Computed values

Crystal & Space group & Theory & Heat of formation [eV/atom] \\
\hline
Sr5Cu12HgSi6Se24 & C2 & r2SCANh & -0.80 \\
monoclinic KLa4Ti12Bi18 & C2/m & r2SCAN+rVV10 & -0.55 \\
tetragonal Bi2CdO4 & I4/mmm & r²SCAN & -1.18 \\
Ba4Al6O12(O2) & R3m & r²SCAN & -3.15 \\